DFT results

Within PBE, the (001) surface of Sc2InN3 (Immm) (19.2 Å film) is found to have an E_vac − E_CBM of 3.22 eV.
Within r²SCAN, YScInN3(11-20) surface (P3m1, No. 156) (8.4 Å film) is found to have an E_vac − E_CBM of 2.57 eV.
A (11-20) film of InGaN2 (about 8 Å thick (on the ordered crystal's own axes), with Al for the outermost In) was studied in PBEsol, where its E_vac − E_CBM equals 4.28 eV.
Within LDA, Cu2InAlO4(010) surface (C2/m, No. 12) (7.5 Å film) is found to have an E_vac − E_CBM of 4.52 eV.